Calculated properties

We ran RPBE ΔSCF on r2SCAN+rVV10 geometries on a surface Cu atom (bonded to 9 Cu, and to Mg of the adsorbate; level with the adsorbate-free surface's top heavy atom; one of 3 alike) beside reacted MgCp2 (split into C5H5Mg (on Cu) and C5H5 (on Cu)) on uncovered (111) face of copper (coverage 1.14 × 10¹⁴ cm⁻²) (remark: its lab check passed, but had no case like this; other products may be lower) and found that its BE(Cu 2p3/2) relative to the Fermi edge with single-line experimental calibration is 932.76 eV and its ΔEB(Cu 2p3/2) relative to the substrate line is -0.05 eV.